DFT results

At the HSE06 on r²SCAN+rVV10 geometries level, an antiparallel-stacked PtS2 bilayer in the AbC AcB configuration (P = 8 GPa along the layer normal, ABC notation starting at the bottom, uppercase for anion sites) (remark: not checked against measurements) shows a difference in mean electrostatic potential at the atomic sites (upper layer minus lower) of 188.2 mV.
According to rev-vdW-DF2 with spin-orbit coupling, bilayer α-In2Se3 with AbBcA BaCcB stacking (tetrahedral sides facing away from each other) (with +1% biaxial strain applied, stacking notation starts at the bottom, capitals mark anions) (remark: not checked against measurements) has a difference in mean electrostatic potential at the atomic sites (upper layer minus lower) of 34.5 mV.
According to HSE06 on r²SCAN+rVV10 geometries, a bilayer of α-In2Se3-type Ga2S3 (fourfold side up) on α-In2Se3-type Ga2S3 (fourfold side down) in AbBcA BaCcB stacking (sites lettered from the bottom, anions in capitals) (remark: not checked against measurements) has a difference in mean electrostatic potential at the atomic sites (upper layer minus lower) of 13.2 mV.
According to HSE06 on r²SCAN+rVV10 geometries, parallel bilayer InSe with AbbA BccB stacking (P = 2 GPa along the layer normal, ABC notation starting at the bottom, uppercase for anion sites) (remark: not checked against measurements) has a difference in mean electrostatic potential at the atomic sites (upper layer minus lower) of -2.1 mV.